crystal & symmetry & system & method & energy relative to the unstrained cell [meV/atom] & mean in-plane stress, positive in tension [GPa] \\
\hline
MoO12Re2W & P4mm & +1.6% biaxial strain in the (001) plane & CHGNet 0.3.0 (machine-learned potential) & 10.68 & 7.543 \\